With r²SCAN, we obtain for tetragonal BaNb4O6 (space group P4/mmm) (remark: without LO-TO splitting) a highest zone-center phonon of 561 cm-1.